DFT results

ScIrSn [P63/mmc] by r2SCAN → interband imaginary permittivity ε″ at 0.5 eV 17, interband imaginary permittivity ε″ at 0.75 eV 26, interband imaginary permittivity ε″ at 1 eV 21, interband imaginary permittivity ε″ at 1.25 eV 10, interband imaginary permittivity ε″ at 1.5 eV 12, interband imaginary permittivity ε″ at 2 eV 17
InGa4Sn [P6/mmm] by r2SCAN → interband imaginary permittivity ε″ at 3 eV 11, interband imaginary permittivity ε″ at 5 eV 2.4
Pd3CuGa [Cmcm] by r2SCAN → interband imaginary permittivity ε″ at 0.5 eV 62, interband imaginary permittivity ε″ at 0.75 eV 45, interband imaginary permittivity ε″ at 1 eV 34, interband imaginary permittivity ε″ at 1.25 eV 25, interband imaginary permittivity ε″ at 1.5 eV 18, interband imaginary permittivity ε″ at 2 eV 14
CuAu-type NbIr by r2SCAN → interband imaginary permittivity ε″ at 0.5 eV 34, interband imaginary permittivity ε″ at 0.75 eV 23, interband imaginary permittivity ε″ at 1 eV 14, interband imaginary permittivity ε″ at 1.25 eV 6.8, interband imaginary permittivity ε″ at 1.5 eV 6.4, interband imaginary permittivity ε″ at 2 eV 25
ScMgGa2 [P4/mmm] by r2SCAN → interband imaginary permittivity ε″ at 0.5 eV 23, interband imaginary permittivity ε″ at 0.75 eV 22, interband imaginary permittivity ε″ at 1 eV 19, interband imaginary permittivity ε″ at 1.25 eV 17, interband imaginary permittivity ε″ at 1.5 eV 25, interband imaginary permittivity ε″ at 2 eV 35
CuHg2GaSe4 [I-4] by r2SCAN+rVV10 → interband imaginary permittivity ε″ at 3 eV 5.6, interband imaginary permittivity ε″ at 5 eV 8.2
V4Cr3Co [Pmmm] by r2SCAN → interband imaginary permittivity ε″ at 0.5 eV 58, interband imaginary permittivity ε″ at 0.75 eV 47, interband imaginary permittivity ε″ at 1 eV 42, interband imaginary permittivity ε″ at 1.25 eV 37, interband imaginary permittivity ε″ at 1.5 eV 28, interband imaginary permittivity ε″ at 2 eV 28
Ho4FeGa12 [Im-3m] by r2SCAN → interband imaginary permittivity ε″ at 3 eV 17, interband imaginary permittivity ε″ at 5 eV 7.6